crystal, symmetry, functional, crystal density [g cm⁻³], energy above the lowest-energy combination of other phases [meV per atom], E_coh per atom [eV atom⁻¹]
Fe4ZrO8, C2, r2SCAN, 5.02, 194, 5.59